Simulation summary

We ran PBE+D3(BJ) on HfWS2Se2 (No. 6) (in the WMoS2Se2 lattice) and found that its N(E) within ~0.4 eV of EF is 0.577 states/eV per atom.

We ran LDA on MnPdPtCo (No. 47) and found that its N(E) within ~0.4 eV of EF is 1.233 states/eV per atom and its largest local magnetic moment (spin contribution) is 3.353 Bohr magnetons.

When Pt4MoTaSi6 (No. 6) (+0.8% uniaxial deformation along [001]) is calculated with GGA-PBE, the N(E) within ~0.4 eV of EF is 0.236 states/eV per atom, the strain-induced change in total energy is 0.738 meV/atom and the uniaxial tensile stress (negative in compression) is 1.905 GPa.

When In4B2P3Sb2As (No. 8) is calculated with SCAN, the N(E) within ~0.4 eV of EF is 0.274 states/eV per atom.

We ran r²SCAN on ordered Hf0.5Ti0.5WO4 (No. 10) (biaxially strained by -1.2% in the (001) plane) and found that its N(E) within ~0.4 eV of EF is 0.496 states/eV per atom, its strain-induced change in total energy is 2.697 meV/atom and its half-trace of the in-plane stress tensor (compression negative) is -3.019 GPa.

We ran PBE+D3(BJ) on simple cubic Sb and found that its N(E) within ~0.4 eV of EF is 0.485 states/eV per atom.

When ReMo3S8 (No. 25) is calculated with TPSS, the N(E) within ~0.4 eV of EF is 0.274 states/eV per atom.

When B2 PdMn (No. 221) is calculated with GGA-PBE (remark: doubtful), the N(E) within ~0.4 eV of EF is 0.581 states/eV per atom.

We ran PBE+D3(BJ) on Ag2In2SeTe3 (Pm) (Pm order with 50% unlike pairs) and found that its N(E) within ~0.4 eV of EF is 0.195 states/eV per atom.

When InB5P6 (No. 38) is calculated with vdW-DF-cx, the N(E) within ~0.4 eV of EF is 0.095 states/eV per atom.

When Nb2TiWO8 (Cm) (at 9 GPa) is calculated with r²SCAN+SOC (remark: doubtful: the cells may differ in a second way, such as a distortion that only some of them made, so their differences needn't come from the stated change), the N(E) within ~0.4 eV of EF is 0.270 states/eV per atom.

When VTi3Si8 (No. 38) (biaxially strained by -0.8% in the (001) plane) is calculated with LDA, the N(E) within ~0.4 eV of EF is 0.362 states/eV per atom, the strain-induced change in total energy is 2.147 meV/atom and the half-trace of the in-plane stress tensor (compression negative) is -3.243 GPa.